{"compound": "WMoS₃Se", "system": "isolated sheet", "method": "DFT-PBEsol", "remark": "doubtful", "EA [eV]": 4.1}
{"compound": "As2O3", "system": "sheet", "method": "rSCAN", "EA [eV]": 1.8}